{"formula": "orthorhombic Zr6MoZn5 intermetallic", "sg": "Cmmm", "xc": "r²SCAN", "formation energy per atom [eV per atom]": -0.28}
{"formula": "monoclinic potassium vanadium oxide (K2V8O21)", "sg": "C2/m", "xc": "r²SCAN", "formation energy per atom [eV per atom]": -2.51}
{"formula": "Hf3TiAs2P2", "sg": "P3m1", "xc": "r²SCAN", "formation energy per atom [eV per atom]": -1.32}
{"formula": "Fr2ZrSe3", "sg": "Cmcm", "xc": "r2SCAN+rVV10", "formation energy per atom [eV per atom]": -1.60}